crystal & symmetry & system & theory & remark & surface energy γ [J/m^2] \\
\hline
Sm3Au3Bi4 & I-43d & (211) surface & r2SCAN+rVV10 & may be polar & 1.06 \\